Sc(MeCp) adsorbed on Al/Sc-terminated Al3Sc(111) | r2SCAN+rVV10//rev-vdW-DF2 (remark: the same calculation in rev-vdW-DF2 missed its lab check) | formation energy referenced to solid Sc and gas-phase CH₄ and H₂ 4.53 eV
gas-phase oxygen transfer Rh(acac) + N2O → RhO(acac) + N2, acac: acetylacetonate | ωB97M-V//ωB97X-D3(BJ) (remark: this method missed its lab check on activation energies; a ground state's spin is unsure) | TS enthalpy relative to isolated reactants (triplet surface, T = 298 K) 44.7 kJ/mol
reaction Ru(acac)2(CO)2(g) + 18 N2O(g) → Ru(s) + 12 CO2(g) + 7 H2(g) + 18 N2(g), acac: acetylacetonate | CCSD(T) with measured sublimation enthalpies | reaction enthalpy ΔH at T = 298 K -53.45 eV
amorphous MoO3 with 4.1 OH per nm² (a model of molybdenum's native oxide), tetrakis(dimethylamido)hafnium adsorbed on a full inhibitor layer of acetylacetone (enol) (bound by Hacac + OH* → C5H7O2* + H2O; 4.1 per nm²), less one molecule per cell,, 1.46 nm² cell | r2SCAN+rVV10 (remark: not checked against measurements; includes a rearrangement of the surface; one patch of a glass that a learned potential made; the inhibitor has turned some surface atoms into loose molecules, and may etch) | energy change on adsorption of the intact molecule (negative if bound) -1.29 eV
coherently strained Pd on Al(100), 1 ML | r2SCAN+rVV10 | WF 4.60 eV | minimum first-layer–substrate Al distance 2.51 Å | unsigned Hirshfeld spin moment per atom in the outermost layer 0.00 Bohr magnetons | top-layer d-band center, εd − EF -2.78 eV
amorphous In-Ga-Zn oxide (In:Ga:Zn = 2:1:1), O atom (bonded to 2 In and 1 Ga; 3.47 Å from the defect) at interstitial H (charge -1; as H on metal; nearest metals Zn at 1.6 Å, Zn at 1.7 Å, In at 2.6 Å, Ga at 2.9 Å and Zn at 3.2 Å) | DFT (r2SCAN) (remark: such values missed their lab check; a learned potential made the glass; usually not the lowest form at this charge; includes a lasting rearrangement of the glass) | C_Q(¹⁷O) 5.64 MHz | quadrupolar asymmetry parameter ηQ 0.28
acetylacetone (enol) adsorbed on a free monolayer of h-BN, molecular adsorption, coverage 0.74 nm⁻² | rev-vdW-DF2//r2SCAN+rVV10 (remark: not checked against measurements) | E_ads (negative for stable adsorption) -0.49 eV
gas-phase reaction SnHI3 → SnHI2 + I | a collision-limit estimate on r2SCAN-D4//PBE0-D3(BJ) (remark: not checked against measurements) | log10(k∞,max/s⁻¹) at 200 °C -7.8 | log10(k∞,max/s⁻¹) at 300 °C -3.4 | log10(k∞,max/s⁻¹) at 400 °C -0.3
Si(100)-2×1:H, with a single H on every dimer atom, reaction Si-H* + Ru(tmm)(CO)3 → Si-Ru(CO)3(tmm·H)* (Ru(tmm)(CO)3 = tricarbonyl(trimethylenemethane)ruthenium), 1.18 nm² supercell, gas pressure 10 Pa | transition-state theory on r2SCAN+rVV10 (remark: this method missed its lab check on sticking probabilities; from a constrained structure, not a true saddle; with estimated vibrations) | Arrhenius activation energy referenced to the adsorbed state at 250 °C 1.51 eV | log10(ν / s⁻¹) of the reaction out of the adsorbed state at 250 °C 13.8 | log10[k(250 °C)/s⁻¹] for the adsorbed precursor state reacting -0.7 | log10 of the reverse rate constant in s⁻¹ at 250 °C -2.4 | log10 of the gross forward rate per site in s⁻¹ at 250 °C, not corrected for the reverse reaction -10.8
rock-salt MgO, (001) film at 0% biaxial strain, space group Fm-3m, pseudocubic axes a ≤ b | r2SCAN+rVV10 (remark: this method missed its lab check; r2SCAN+rVV10 missed a lab check of how strain shifts anatase's soft mode) | soft TO mode frequency for E ∥ a 412 cm^-1 | soft phonon frequency for polarization along b 412 cm^-1 | frequency of the soft mode polarized along c 412 cm^-1 | relative weight of the soft mode in the phonon part of the permittivity (E ∥ a) 1 | soft-mode share of the b-axis lattice permittivity 1 | Δε_soft/ε_ion along c 1
gas-phase electron-impact dissociative ionization e + NClBr₂ → NClBr⁺ + Br + 2e | r2SCAN-D4//ωB97X-D3(BJ) (remark: not checked against measurements) | minimum energy thermochemically required for the reaction at 0 K 10.77 eV
pristine W(110), reaction Mo(PhEt)2 → C16H19Mo* + H* (by C-H scission; Mo(PhEt)2 = bis(ethylbenzene)molybdenum) at a full inhibitor layer of pyridine (bound by pyridine → C5H4N* + ½ H2; 4.7 per nm²), 1.48 nm² supercell, gas pressure 10 Pa | transition-state theory on rev-vdW-DF2//r2SCAN+rVV10 (remark: not checked against measurements; the inhibitors move aside, over an unknown barrier; with estimated vibrations) | Arrhenius activation energy referenced to the adsorbed state at 250 °C 1.76 eV | log10[k(250 °C)/s⁻¹] for the adsorbed precursor state reacting -5.3 | log10 of the reverse rate constant in s⁻¹ at 250 °C 8.2
NiSi₂ (No. 225), Ni vacancy defect | r2SCAN + transition-state theory with r2SCAN vibrations (remark: this method missed its lab check on diffusion in compounds) | log10 of the defect diffusion coefficient in cm²/s at 300 °C -20.3
4H-SiC (No. 186), Rh at an interstitial site, total magnetic moment 1 μB for q = 0 and 0 μB for q = -1 | HISS + one-dimensional multiphonon theory with HSE06 coupling (remark: the carrier changes its orbital on the way; from an extrapolated curve; other routes probably dominate; depends on where the coupling is taken; such values missed their lab check badly, and real capture can be far faster) | direct nonradiative multiphonon hole capture cross section at T = 300 K, initial charge state -1 2.6e-19 cm²
wurtzite AlN (No. 186), Ag dopant on an Al site, q = -2, w/o free-carrier scattering, directional avg. | HSE06 (partly with r2SCAN force constants) + T-matrix and Boltzmann transport (remark: the same calculation in r2SCAN missed its lab check on dopants that give free carriers; the defect's scattering is probably a little low; from a small supercell, whose images affect the defect strongly) | lattice thermal conductivity at 300 K for a defect concentration of 1 × 10¹⁷ cm⁻³ 338 W m-1 K-1 | κ_lat(300 K) at a defect concentration of 1×10¹⁸ cm⁻³ 322 W m-1 K-1 | lattice thermal conductivity (LTC) with 1 × 10^19 defects/cm^3 at T = 300 K 260 W m-1 K-1 | lattice thermal conductivity at 300 K for a defect concentration of 1 × 10²⁰ cm⁻³ 118 W m-1 K-1 | lattice thermal conductivity κL (300 K, 1e21 defects/cm³) 32.2 W m-1 K-1
gas-phase dissociative electron attachment e⁻ + EtCOOH → CH2C(O)OH + CH3⁻, parent molecule: propionic acid | ωB97M-V//ωB97X-D3(BJ) (remark: not checked against measurements) | minimum energy thermochemically required for the reaction at 0 K 3.64 eV